DFT results

We ran PBEsol+DMFT on C₁₂H₁₂Br₄CuN₂ (P1̄, No. 2) (at 4 gigapascals) and found that its largest lasting moment of a d shell in the paramagnet is 0.185 μB and its largest instantaneous moment of a d shell is 0.544 μB.
When AlC₂STi₄ (P6̄m2, No. 187) is calculated with PBEsol+DMFT, the largest lasting moment of a d shell in the paramagnet is 0.060 μB, the largest instantaneous moment of a d shell is 1.552 μB and the mass enhancement of the quasiparticles is 1.113.
We ran PBEsol+DMFT on ZrNi2In5 (I4/mmm) and found that its largest lasting moment of a d shell in the paramagnet is 0.038 μB, its largest instantaneous moment of a d shell is 0.927 μB and its mass enhancement of the quasiparticles is 1.117.
We ran PBEsol+DMFT on FeSn₂ (I4/mcm, No. 140) (biaxially strained by -2.4% in the (001) plane) and found that its largest lasting moment of a d shell in the paramagnet is 0.999 μB, its largest instantaneous moment of a d shell is 1.912 μB and its mass enhancement of the quasiparticles is 2.545.
When KO₃Ru (P2₁/c, No. 14) (biaxially strained by +1% in the (001) plane) is calculated with PBEsol+DMFT, the largest lasting moment of a d shell in the paramagnet is 0.684 μB and the largest instantaneous moment of a d shell is 1.569 μB.
When Fe₇Pd (I4/mmm, No. 139) is calculated with PBEsol+DMFT, the largest lasting moment of a d shell in the paramagnet is 2.256 μB and the largest instantaneous moment of a d shell is 2.600 μB.
When CaCo₅ (P6/mmm, No. 191) is calculated with PBEsol+DMFT, the largest lasting moment of a d shell in the paramagnet is 0.934 μB, the largest instantaneous moment of a d shell is 1.598 μB and the mass enhancement of the quasiparticles is 2.644.
We ran PBEsol+DMFT on CoPtNi2 (I-4m2) and found that its largest lasting moment of a d shell in the paramagnet is 1.432 μB, its largest instantaneous moment of a d shell is 1.837 μB and its mass enhancement of the quasiparticles is 2.801.